{"formula": "a shorted capacitor of wurtzite Al0.67Sc0.33N (0001) between Mo(110) electrodes", "case": "8 cation planes thick, ordered alloy with zigzag chains of the rarer cation, bcc Mo strained to fit the film, abrupt single-domain model, with Nb in place of the metal of the electrode's first plane at its top interface, polarized away from the top interface", "xc": "PBEsol on r2SCAN+rVV10 geometries", "remark": "the same calculation in HSE06 missed its lab check", "electron barrier (interface that the polarization points away from) [eV]": 0.50, "electron barrier (interface that the polarization points toward) [eV]": 1.20, "hole barrier (interface that the polarization points away from) [eV]": 2.37, "hole barrier (interface that the polarization points toward) [eV]": 1.68}